DFT results

A Ga atom (neighbours O at 1.81, 1.89, 1.95 and 2.17 Å; H at 1.58 Å; nearest metal Zn at 2.88 Å; 1.58 Å from the defect) at interstitial H (charge -1; as H on metal; nearest metals Ga at 1.6 Å, Ga at 2.2 Å, In at 2.2 Å, Ga at 2.8 Å and Zn at 3.0 Å) in a-InGaZnO4 obtained at a quenching rate of 270 K ps⁻¹ was studied in LAK ΔSCF on r2SCAN geometries (remark: not checked against measurements; a learned potential made the glass; usually not the lowest form at this charge; without the cell's charged background, about 0.2 eV higher per unit of positive charge), where its Ga 2p BE shift vs. mean Ga BE of the defect-free film equals -0.30 eV.

Within LAK ΔSCF on r2SCAN geometries, a Ga atom (with a share of the trapped electrons; neighbours O at 1.86, 1.90 and 1.98 Å; nearest metal Ga at 2.40 Å; 2.73 Å from the defect) at interstitial H (charge -1; as a hydroxyl; nearest metals Ga at 2.5 Å, Ga at 2.5 Å, Ga at 2.6 Å, Ga at 2.7 Å and Ga at 2.7 Å) in amorphous Ga2O3 (remark: not checked against measurements; a learned potential made the glass; metals trap two of the electrons, and in HSE06 such forms are almost never as stable as charge +1; includes a lasting rearrangement of the glass; without the cell's charged background, about 0.2 eV higher per unit of positive charge) is found to have a Ga 2p BE shift vs. mean Ga BE of the defect-free film of -0.43 eV.